Cl* on Si-terminated CoSi2(111) with PF3* preadsorbed at a coverage of 1.8 nm⁻², cell cross-section 1.12 nm^2 / rev-vdW-DF2 / shortest Cl–Si bond length between adsorbate and surface: 2.10 Å
WCl6_ad on the Si termination of tetragonal WSi2(112) already bearing Cl adatoms at an areal density of 6.4 nm⁻², cell cross-section 1.24 nm^2 / rev-vdW-DF2 (remark: the surface itself rearranges; it may split as it lands; a ligand has nearly left the adsorbed molecule; the layer has a lower arrangement that the search missed; may include a further rebuilding of the surface) / shortest Cl–Si bond length between adsorbate and surface: 2.21 Å / maximum W-Cl bond length within the adsorbate: 2.81 Å